{"formula": "murdochite-type Mg6MnO8", "xc": "r2SCAN+U", "free path beyond which half of the heat is carried at 300 K by the Boltzmann equation in r2SCAN+U [nm]": 43.3, "share of the heat-carrying phonons' scattering that is by four-phonon collisions at 300 K by the Boltzmann equation in r2SCAN+U [%]": 3.9}
{"formula": "Mn2OF3", "sg": "Imma", "xc": "r2SCAN+U", "free path beyond which half of the heat is carried at 300 K by the Boltzmann equation in r2SCAN+U [nm]": 10.0, "share of the heat-carrying phonons' scattering that is by four-phonon collisions at 300 K by the Boltzmann equation in r2SCAN+U [%]": 10.5}
{"formula": "spinel CoCr2O4", "sg": "Fd-3m", "xc": "r2SCAN+U", "free path beyond which half of the heat is carried at 300 K by the Boltzmann equation in r2SCAN+U [nm]": 198.5, "share of the heat-carrying phonons' scattering that is by four-phonon collisions at 300 K by the Boltzmann equation in r2SCAN+U [%]": 3.5, "rise in the lattice thermal conductivity in r2SCAN+U at 300 K with one isotope of each element [%]": 0.8}
{"formula": "manganese iron gallium oxide MnFeGaO4", "sg": "Imma", "xc": "r2SCAN+U", "free path beyond which half of the heat is carried at 300 K by the Boltzmann equation in r2SCAN+U [nm]": 130.8, "share of the heat-carrying phonons' scattering that is by four-phonon collisions at 300 K by the Boltzmann equation in r2SCAN+U [%]": 4.2}